Simulation summary

HSE06 (partly with r2SCAN force constants) + T-matrix and Boltzmann transport run on zinc blende GeSi, Ge-site N, ordered model, charge state 0, 1 unpaired spin, off-center N after relaxation, defect density 1e20 cm^-3 (remark: the same calculation in r2SCAN missed its lab check; leaves out scattering by the defect's spin or reorientation; from a small supercell, whose images affect the defect strongly; the real, disordered material conducts heat much less well) finished: LTC at 300 K with the defect modelled solely by its mass difference ΔM = 88.6 W m-1 K-1, κL (300 K, defect IFC perturbation only) = 47.9 W m-1 K-1
PBE0-D3(BJ) run on gas-phase reaction [InMe2(NEt2)]2 → 2 InMe2(NEt2) (remark: not checked against measurements) finished: ΔH_diss at 298 K = 199.7 kJ/mol, reaction entropy ΔSr (298 K, 1 bar) = 235 J/(mol K)
PBEsol (partly with r2SCAN force constants) + T-matrix and Boltzmann transport run on GaAs, H at an interstitial site, net charge -1 per defect, number density 1 x 10^20/cm^3, scattering by free charge carriers excluded (remark: the same calculation in r2SCAN missed its lab check on dopants that give free carriers; the defect's scattering is probably a little low; from a small supercell, whose images affect the defect strongly) finished: lattice thermal conductivity at 300 K with defect scattering from force-constant changes only (defect mass neglected) = 20.0 W m-1 K-1
optB86b-vdW on r2SCAN geometries run on RuAl in Pm-3m, Au solute, rich conditions defined by equilibrium with the elemental solids or by vacancy formation energies falling to zero, other intermetallic or compound phases disregarded (remark: the same calculation in r2SCAN missed its lab check; this route is in doubt) finished: Ru-rich equilibrium activation enthalpy of diffusion via V_Ru, with its most stable site as the zero of energy = 3.87 eV, Q (V_Al mechanism, equilibrium, Ru-rich, from the most stable site) = 6.94 eV, Q (V_Ru mechanism, equilibrium, Al-rich, from the most stable site) = 2.61 eV, Al-rich equilibrium activation enthalpy of diffusion via V_Al, with its most stable site as the zero of energy = 10.71 eV
TASK on r2SCAN geometries run on Ge-doped GaN (P63mc, 1.39% of N sites substituted, 6.1×10²⁰ cm⁻³), periodic neutral impurities, r2SCAN lattice of the undoped host, spin-orbit coupling neglected (remark: not checked against measurements) finished: computed mean in-gap impurity-band position ⟨EIB⟩ − E_VBM (majority spin) = 0.79 eV, computed E_min − E_VBM for the majority-spin impurity band in the gap = 0.71 eV, computed highest energy of the dopant-induced gap band in the majority spin channel with respect to the VBM = 0.87 eV, in-gap impurity band filling (majority spin) = 100 %, Ge contribution to the majority-spin impurity band in the band gap = 29 %, degree of localisation of the majority-spin in-gap impurity band on the atoms neighbouring Ge = 22 %
LC-ωPBE-D3(BJ)/SMD//B3LYP-D4 run on the aqueous reaction H2O2 + GeH(GeH3)3 → H2O + GeH(GeH3)2(OGeH3), undissociated molecules at 1 mol/L in pure water, no explicit solvent (remark: checked against only a few measurements) finished: ΔG_rxn at 25 °C = -333.2 kJ/mol
transition-state theory on RPBE-D3(0) on r2SCAN+rVV10 geometries run on individual Ne atom on a defect-free, free-standing trigonal prismatic (1H) MoSe₂ monolayer (remark: not checked against measurements; rough, by a factor of ten or more; no tunnelling) finished: log10 of the number of permeation-barrier crossings per pore per second from feed gas at 1 bar and 25 °C = -117.6, log10 of the number of permeation-barrier crossings per pore per second from feed gas at 1 bar and 400 °C = -48.7
r2SCAN+rVV10 with HSE06 band edges run on tellurobismuthite (Bi₂Te₃), Bi-site Al, growth conditions chosen to minimise the dopant's formation energy, chemical potentials of -1.21 eV (Al) and -0.57 eV (Bi) referenced to the elements (remark: not checked against measurements) finished: formation energy (charge 0, Fermi level at VBM) = 0.48 eV, formation energy with the Fermi level at midgap = 0.48 eV
transition-state theory on r2SCAN+rVV10 run on a-SiO₂ slab with 4.1 surface OH per nm², reaction O-H* + Ru(cymene)(chd) → O-Ru(chd)(cymene·H)* (Ru(cymene)(chd) = (1,3-cyclohexadiene)(p-cymene)ruthenium), surface cell area 1.45 nm², p = 10 Pa (remark: this method missed its lab check on sticking probabilities; a lower path may exist; one patch of a glass that a learned potential made; the adsorbed and transition states count from slightly different forms of the surface; the reference surface relaxed to a lower form; the slab has a lower form; with estimated vibrations) finished: log10 of the forward prefactor in s⁻¹ at 250 °C, with the adsorbed state as the initial state = 12.3, log10(k/s⁻¹) from the adsorbed state at 250 °C = -1.2
DFT (r2SCAN) run on 3C-SiC, H at an interstitial site, net charge -1 e finished: H–Si interatomic distance (4 closest Si neighbours) = 1.81 Å, stretching force constant between hydrogen and each of its 4 nearest silicon atoms = 0.0 eV/Å², H–C interatomic distance (6 closest C neighbours) = 2.23 Å, stretching force constant between hydrogen and each of its 6 nearest carbon atoms = 3.2 eV/Å²
PBEsol ΔSCF on r2SCAN+rVV10 geometries run on clean α-Al₂O₃(0001) slab, F atom (bonded to Al of the surface; F-surface Al 1.66 Å) of reacted MoF6 (split into F4Mo (on Al and O) and 2 × F (on Al)), adsorbed at an areal density of 0.73/nm² (remark: not checked against measurements; other products may be lower) finished: F 1s core-electron binding energy shift (ΔCEBE) relative to F bound to Mo in an isolated MoF₆ molecule = -4.15 eV
ωB97X-D3(BJ) run on post-reaction complex for the gas-phase ligand metathesis ZrF₄ + Al(CH₃)₂Cl → ZrClF₃ + Al(CH₃)₂F, spin singlet finished: aluminum–fluorine distance for the bond that the reaction forms = 1.83 Å, Al-F MBO (bond formed on reaction) = 0.56
LAK on r2SCAN geometries run on amorphous InGaZnO₄ cooled from the melt at 270 K/ps, O atom (bonded to 3 In and 1 Zn; 2.46 Å from the defect) at an O vacancy holding one H (charge -1; as H on metal; the missing O was bonded to 1 In, 1 Ga and 2 Zn; nearest metals Zn at 1.7 Å, Zn at 1.8 Å, Ga at 1.8 Å, In at 2.6 Å and Zn at 3.3 Å) (remark: such values missed their lab check; a learned potential made the glass; it may ionize in a larger cell; metals trap two of the electrons, and in HSE06 such forms are almost never as stable as charge +1; the sign means little, as η is near 1) finished: ¹⁷O quadrupole coupling C_Q (eQV_zz/h) = -2.36 MHz
DFT (r2SCAN) run on Ru atom inserted into amorphous Ru₇₂B₂₈, initially placed in the largest voids and relaxed, averaged over sites (remark: not checked against measurements; a learned potential made the glass) finished: heat of solution relative to bulk Ru = 0.82 eV
r2SCAN+rVV10 run on 2×1-reconstructed Ge(001), otherwise H-terminated, reaction Ga(CH3)2* + H* → GaCH3* + CH4(g) (elimination from an adsorbed fragment; the group's CH3 leaves with the other site's H) at neighbouring atoms of two dimers in one row (Ge-Ga(CH3)2 and Ge-H), 2.56 nm² slab cell finished: d(C–H) at the TS (bond formed) = 1.48 Å, transition-state interatomic distance of the Ga–C bond broken in the reaction = 2.16 Å, transition-state interatomic distance of the Ge–H bond broken in the reaction = 1.94 Å, lower limit of the transition-state imaginary frequency = 1234 cm-1
DFT-PBEsol run on AlN (wurtzite, P6_3mc), (0001) film, -1% biaxial strain, homogeneous polarization switching via the h-BN-like structure (remark: the same calculation in r2SCAN+rVV10 missed its lab check; real films switch at far lower fields) finished: theoretical intrinsic coercivity from the steepest slope of the polarization-reversal path, forward = 41.0 MV/cm, intrinsic coercive field for backward switching, from the steepest slope of the energy path = 41.3 MV/cm